Simulation summary

When Li2In5As3Te4 (Cmc21) is calculated with r2SCAN+rVV10, the shear modulus is 15 GPa and the E-modulus is 40 GPa.

We ran r2SCAN on Co5Al3 (I4/mmm) and found that its shear modulus is 115 GPa and its E-modulus is 288 GPa.